First-principles data

Q: What does HSE give for cobalt at the boron position in c-boron arsenide (defect charge -1, spin magnetic moment 3 μB) (remark: its small supercell probably lowers the symmetry; from a small supercell, whose images affect the defect strongly)?
A: The d(Co–As) for the 4 closest As atoms is 2.23 angstrom and the stretching force constant between cobalt and each of its 4 nearest arsenic atoms is 12.1 eV/Å².